* Ge2InSbTe5 (P-3m1, No. 164), +0.8% biaxial strain in the (0001) plane: rev-vdW-DF2 cell volume per atom 30.1 Å³/atom